Computed values

Compound; Space group; Theory; Resistivity at 300 K of a square wire 8 nm wide [μΩ cm]
hexagonal Hf1 N2 Zr1; #194; DFT (PBEsol); 30.9